First-principles data

FeIrCaGe2 [#119], (100) face, 4.1 Å slab by DFT-PBEsol -> surface energy 1.43 J/m²